| Compound | Case | Functional | Remark | Arrhenius activation energy of the surface reaction starting from the adsorbed state at 250 °C [eV] | log10 of the rate constant from the adsorbed state in s⁻¹ at 250 °C | log k_b (base 10, backward reaction, s⁻¹) at 250 °C | log10 of the reaction probability per surface collision at 250 °C |
|---|---|---|---|---|---|---|---|
| amorphous Si3N4 surface with 4.3 NH2 nm⁻² and 4.3 NH nm⁻² | reaction N-H* + Hf(MeCp)2Me(OMe) → N-Hf(MeCp)2(OMe)* + CH4 (Hf(MeCp)2Me(OMe) = methoxo(methyl)bis(methylcyclopentadienyl)hafnium) at a full inhibitor layer of acetylacetone (enol) (bound by Hacac + NH2* → C5H7O2* + NH3; 3.4 per nm²), less one molecule per cell,, surface cell area 1.16 nm², p = 10 Pa | transition-state theory on ωB97M-V//r²SCAN+rVV10 | not checked against measurements; an unconfirmed saddle; its edge-sharing tetrahedra may be unusually reactive; one patch of a glass that a learned potential made; the slab has a lower form; with estimated vibrations | 2.40 | -12.9 | -1.2 | -22.2 |